First-principles data

## Ti2PdBa4O10 (space group #64)
r²SCAN results
ΔH_f: -2.9 eV/atom

## SrBa3B24 (space group #123)
r²SCAN results
ΔH_f: -0.5 eV/atom

## Ni7Sr3N4 (space group #71)
r²SCAN results
ΔH_f: -0.4 eV/atom

## Pt8RhNi2 (space group #12)
r²SCAN results
ΔH_f: -0.1 eV/atom

## Sc6Sb5As (space group #12)
r²SCAN results
ΔH_f: -1.2 eV/atom

## YPt2Zn4 (space group P42/mnm)
r²SCAN results
ΔH_f: -0.7 eV/atom

## FeP2O7 (space group #14)
r²SCAN+U results
ΔH_f: -2.1 eV/atom

## BiPm2Cs3Se6 (space group #12)
r²SCAN+rVV10 results
ΔH_f: -1.7 eV/atom